bare anatase-phase TiO<sub>2</sub> (101) substrate, O atom (bonded to C, and to Ti of the surface; one of 2 alike) of intact adsorbed W(CO)6, adsorbed at an areal density of 0.86/nm² | PBEsol ΔSCF on r2SCAN+rVV10 geometries (remark: its lab check passed, but had no case like this) | core-level O 1s binding energy (from the vacuum level of the adsorbate-free surface, calibrated to one measured line): 539.34 eV | core-level O 1s binding-energy shift (relative to the substrate's own line): 3.67 eV
(101) face of alpha-cristobalite SiO<sub>2</sub> carrying 4.9 hydroxyls per square nanometre as single silanols, O atom (in Cl2HO3Si; bonded to 2 O) of the adsorbed product of the step O-SiHCl2* + O3 → O-SiCl2(OOOH)* (earlier: SiHCl3 binds at O-H and loses Cl as HCl), adsorbed at an areal density of 0.61/nm² | HSE06 ΔSCF on r2SCAN+rVV10 geometries (remark: its lab check passed, but had no case like this; the product may have lower forms; less sure, as electrons probably drifted into a level that the hole pulls down) | core-level O 1s binding energy (from the vacuum level of the adsorbate-free surface, calibrated to one measured line): 541.28 eV | core-level O 1s binding-energy shift (relative to the substrate's own line): 3.33 eV